Simulation summary

Task: estimate the MACE-MPA-0 (machine-learned potential) result for In2GaP3 (Imm2) (-0.75% uniaxial strain along [100]).
Answer: energy relative to the unstrained cell 0.374 meV/atom and uniaxial stress, positive in tension -0.650 GPa

Q: What does Stillinger-Weber (force field) give for wurtzite zinc selenide (P6_3mc, No. 186) (+0.8% [0001] uniaxial strain)?
A: The energy relative to the unstrained cell is 0.360 meV/atom and the uniaxial stress, positive in tension is 0.639 GPa.

Q: What does DFT (PBEsol) give for ordered Ta0.5Nb0.5P (Imm2, No. 44) (biaxial ε_∥ = +1%, (100) plane)?
A: The energy relative to the unstrained cell is 3.213 meV/atom and the mean in-plane stress, positive in tension is 3.314 GPa.

Q: What does DFT (PBE) give for orthorhombic SnAg3 (biaxial ε_∥ = +1.5%, (001) plane) (remark: doubtful)?
A: The energy relative to the unstrained cell is 2.052 meV/atom.